Simulation summary

With PBEsol, we obtain for AsTe (Fm-3m) a lattice parameter a of 5.851 angstrom, a ρ of 6.716 g/cm³, an average nearest-neighbor distance of 2.926 angstrom and an average bond length from As to its 6 closest atoms of 2.926 angstrom.

Calculations on Co2Cu2NiAg (Amm2) (superlattice period 1 + 1) with rMS-RPBEl yield an electronic density of states near the Fermi level (within about 0.4 eV) of 0.737 states/eV per atom, a DOS spin polarization near E_F of -58.67 % and a largest on-site spin moment of 1.909 μB.

With PBEsol, we obtain for Co6AlGa (P4/nmm) (2 + 2 superlattice) (remark: doubtful) a cell length c of 13.50 angstrom.

With HSE12s, we obtain for BaSrAu2P2 (I-4m2) (superlattice period 1 + 1) a theoretical energy gap of 0.0 eV.